Calculated properties

## ScInGa2O6 (space group Cm), +3% biaxial strain in the (001) plane
GGA-PBEsol results
volume: 12.5 Å³ per atom

## Ga2InP3 (space group Imm2), biaxially strained by +1% in the (001) plane
GFN1-xTB (tight binding) results
volume: 23.6 Å³ per atom